DFT results

Task: estimate the r2SCAN+rVV10 result for KNaC6Cl (R3m, rhombohedral) (no spin).
Answer: formation energy per atom -0.50 eV per atom

Q: What does DFT (r2SCAN) give for RbGaSi2O6 (C2221, orthorhombic)?
A: The formation energy per atom is -2.70 eV per atom.

Task: estimate the DFT (r2SCAN) result for RbCaICl2 (Cmcm, orthorhombic).
Answer: formation energy per atom -2.29 eV per atom

Q: What does r2SCAN+rVV10 give for K2TeI2Cl4 (I4/m, tetragonal)?
A: The formation energy per atom is -1.29 eV per atom.